{"compound": "perovskite BaTiO3 with 1 In for Ti and 1 F for O in 8 formula units", "system": "lowest arrangement found, stress-free, space group P1, pseudocubic axes a ≤ b ≤ c, single domain at 0 K and fixed strain", "method": "r2SCAN+rVV10 with PBEsol's Born charges and ε∞", "remark": "this method missed its lab check; the cell is polar, so this may be a frozen ferroelectric's response", "minimum principal static relative permittivity": 25.1, "intermediate principal static relative permittivity": 34.3, "maximum principal static relative permittivity": 45.0}
{"compound": "monoclinic HfO₂", "space_group": "P2₁/c, No. 14", "system": "Lu_Hf-S_O pair, charge 0, spin 1/2, on the O site with 3 Hf at a mean 2.08 Å, about C1 symmetry, nucleus: Hf with 6 O at 2.05 to 2.23 Å and 1 S at 2.44 Å, 2.44 Å from the atom with the most spin", "method": "DD-PBE0 on HSE06 geometries", "remark": "this charge is never the stable one", "site spin magnetisation (Voronoi-cell integration) [electrons]": 0.011}
{"compound": "sapphire (Al₂O₃)", "system": "point defect Ni_Al, net magnetization 1 μB (q = 0), 2 μB (q = -1)", "method": "HSE06 hybrid DFT", "(0/1−) level relative to the valence band maximum [eV]": 2.18, "(0/1−) level's depth below the conduction band minimum [eV]": 5.93}
{"compound": "RuTi", "space_group": "Pm-3m, No. 221", "system": "O bound to the Ti vacancy", "method": "r2SCAN+rVV10 on rescaled r2SCAN geometries", "remark": "not checked against measurements", "base-10 logarithm of the number of vacancies per host atom needed to bind half of the oxygen atoms at 100 °C": -19.0, "base-10 logarithm of the number of vacancies per host atom needed to bind half of the oxygen atoms at 400 °C": -10.9, "base-10 logarithm of the number of vacancies per host atom needed to bind half of the oxygen atoms at 800 °C": -7.2}
{"compound": "Nb-N bond-breaking reaction in wet etching of an oxidized niobium nitride surface (modeled as the cluster NbO(OH)₂-NHNbO(OH)₂) by aqueous HF₂⁻", "system": "extra explicit waters: 3, etchant: 1 M, path: new group binds to the metal first", "method": "ωB97M-V/SMD//B3LYP-D4", "remark": "this method missed its lab check; the vibrations don't confirm a saddle; includes the metal's uptake of water; the metal may hold too few waters; forms with a further bridge, which can be much lower, were left out", "relative Gibbs energy of TS3 (Nb-N scission, 25 °C, separated reactants = 0) [kJ mol⁻¹]": -100.3}
{"compound": "amorphous In-Ga oxide (In:Ga = 3:1)", "system": "O atom (bonded to 3 In and 1 Ga; 3.41 Å from the defect) at interstitial H (charge +1; as a hydroxyl; nearest metals Ga at 2.4 Å, In at 2.6 Å, In at 2.7 Å, In at 3.4 Å and In at 3.6 Å)", "method": "HSE06 on r2SCAN geometries", "remark": "such values missed their lab check; a learned potential made the glass", "¹⁷O quadrupole coupling C_Q (eQV_zz/h) [MHz]": -1.69}
{"compound": "amorphous In-Ga-Zn oxide (In:Ga:Zn = 3:2:1)", "system": "O atom (bonded to 3 In and 1 Zn; 3.35 Å from the defect) at an O vacancy (charge +2; the missing O was bonded to 1 Ga and 3 Zn; nearest metals Zn at 2.4 Å, Zn at 2.5 Å, Zn at 2.6 Å, Ga at 2.7 Å and In at 3.1 Å)", "method": "HSE06 on r2SCAN geometries", "remark": "such values missed their lab check; a learned potential made the glass", "¹⁷O quadrupole coupling C_Q (eQV_zz/h) [MHz]": 2.16}
{"compound": "the reaction Ir(MeCp)(cod)* + O* → Ir(cyclo[CCH2CH2CHCHCH2CH2CH])(MeCp)* + OH* on Ir(100)", "system": "cod: 1,5-cyclooctadiene", "method": "rev-vdW-DF2", "remark": "a lower path, on which other bonds change too, may exist", "C-H separation at the saddle point for the dissociating bond [Å]": 1.42, "forming H-O bond distance at the TS [Å]": 1.31, "ν_imag of the transition state (magnitude, slab frozen) [cm^-1]": 1380, "net Bader charge on the adsorbate in the activated complex [e]": -0.28, "ZPVE correction to the forward barrier height [eV]": -0.16}
{"compound": "conversion of surface-bound N₂O to surface-bound NO and one N adatom on Ru(0001) with acac preadsorbed at an areal density of 2.5 nm⁻²", "system": "1.59 nm² cell, acac: acetylacetonate", "method": "RPBE//rev-vdW-DF2", "remark": "the top lies below the separated reactants or products", "reaction barrier measured from the adsorbed reactant [eV]": -0.09, "reverse Ea relative to isolated adsorbed products [eV]": 1.87, "transition-state energy referenced to the vapour-phase reactant [eV]": -0.23}
{"compound": "polar orthorhombic (Pca21) Hf0.5Zr0.5O2 with Er on 6.25% of the cation sites and compensating vacancies on 1.56% of the O sites", "system": "clamped to the polar phase's (111) plane at 0% biaxial strain, in its own lowest orientation, one quasi-random Hf15Zr15Er2O63 cell", "method": "HSE06 on r2SCAN+rVV10 geometries", "remark": "not checked against measurements; 4f levels left out", "calculated band gap (counting any defect levels) [eV]": 4.89}
{"compound": "amorphous In-Ga oxide (In:Ga = 1:5)", "system": "O atom (bonded to 3 Ga; 3.22 Å from the defect) at an O vacancy holding two H (charge 0; as two H on metals; the missing O was bonded to 3 Ga; nearest metals Ga at 1.9 Å, Ga at 2.0 Å, Ga at 2.1 Å, Ga at 3.7 Å and Ga at 3.9 Å)", "method": "r2SCAN meta-GGA", "remark": "such values missed their lab check; a learned potential made the glass", "¹⁷O quadrupole coupling C_Q (eQV_zz/h) [MHz]": 6.83, "ηQ": 0.27}
{"compound": "HCOOH on GaN(0001) where each top Ga atom carries either OH (three in four) or H₂O (one in four)", "system": "undissociated, 0.95 molecules/nm²", "method": "ωB97M-V//r2SCAN+rVV10", "remark": "not checked against measurements; the slab has an unscreened polarization field; the surface is metastable, as it has a lower form", "Ead (negative values indicate attraction to the surface) [eV]": -0.72}
{"compound": "cubic Y2O3", "space_group": "Ia-3", "system": "Ge on Y's site next to N on O's site, charge +1, spin 1/2, on the Y site with 6 O at a mean 2.28 Å, about C1 symmetry, nucleus: Ge with 3 O at 1.82 to 1.83 Å and 1 N at 1.86 Å, part of the defect, 1.86 Å from the atom with the most spin", "method": "r2SCAN on HSE06 geometries", "remark": "the isotropic part lacks core polarization", "⁷³Ge Fermi contact hyperfine interaction [MHz]": 22.5, "⁷³Ge axial hyperfine parameter b (defined by A∥ = a + 2b) [MHz]": 0.50}
{"compound": "HfF4(-111)", "system": "reaction Hf(NMe2)* + F* + HNMe2(g) → Hf(NMe2)2* + HF(g) at a top Hf atom (originally bonded to 6 F), 1.78 nm² cell", "method": "r2SCAN+rVV10", "remark": "not checked against measurements; a state may be metastable", "reaction energy ΔE for taking up the ligand [eV]": 0.94}
{"compound": "zinc-blende ZnS", "system": "Cl_S-Hᵢ pair, charge 0, C2v symmetry, local vibrational mode: the highest of 4, an asymmetric Zn-H-Zn stretch", "method": "r2SCAN meta-GGA", "remark": "rough, as the stretch pulls hard on its neighbours", "harmonic frequency [cm^-1]": 1639, "harmonic frequency calculated in the 64-atom host supercell with one k-point [cm^-1]": 1639, "ω_harm (defect H → D) [cm^-1]": 1164}
{"compound": "gallium zinc oxide (amorphous, 2 Ga per 1 Zn)", "system": "O atom (bonded to 2 Ga and 1 Zn; 3.01 Å from the defect) (the lower in coupling of 2 such) at an O vacancy holding one H (charge +1; as H on metal; the missing O was bonded to 2 Ga and 1 Zn; nearest metals Ga at 1.7 Å, Zn at 3.0 Å, Ga at 3.0 Å, Ga at 3.2 Å and Ga at 3.5 Å)", "method": "HSE06 on r2SCAN geometries", "remark": "such values missed their lab check; a learned potential made the glass; includes a lasting rearrangement of the glass", "¹⁷O quadrupole coupling C_Q (eQV_zz/h) [MHz]": 5.17}